Computed values

Task: estimate the r2SCAN+rVV10 result for a shorted capacitor of polar (Pca21) Hf0.5Zr0.5O2 (111) between Rh(111) electrodes (6 cation planes thick, ordered alloy, fcc Rh strained to fit the film, abrupt single-domain model, polarization counted from cubic fluorite, with 1/2 O removed and 1/2 F added for each outermost cation at its top interface, polarized away from the top interface) (remark: not checked against measurements; includes any change in the interface's reconstruction).
Answer: energy change from the stoichiometric interface (relative to O2 and F2 at 0 K, uncorrected) -0.45 eV per O replaced

Q: What does RPBE on r2SCAN+rVV10 geometries give for (001)-oriented polar orthorhombic HfO2 (space group Pca2_1) between short-circuited (110)-oriented tungsten electrodes (8 cation planes thick, bcc W strained to fit the film, abrupt single-domain model, polarization counted from cubic fluorite, with 1/2 O removed and 1/2 N added for each outermost cation at its top interface, polarized toward the top interface) (remark: not checked against measurements; includes any change in the interface's reconstruction)?
A: The energy change from the stoichiometric interface (relative to O2 and N2 at 0 K, uncorrected) is 2.25 eV per O replaced.

Task: estimate the PBEsol with a finer k-mesh on r2SCAN+rVV10 geometries result for (001)-oriented polar orthorhombic ZrO2 (space group Pca2_1) between short-circuited (110)-oriented molybdenum electrodes (8 cation planes thick, bcc Mo strained to fit the film, abrupt single-domain model, polarization counted from cubic fluorite, with 1/2 O removed and 1/2 F added for each outermost cation at its top interface, polarized away from the top interface) (remark: not checked against measurements; includes any change in the interface's reconstruction).
Answer: energy change from the stoichiometric interface (relative to O2 and F2 at 0 K, uncorrected) 0.49 eV per O replaced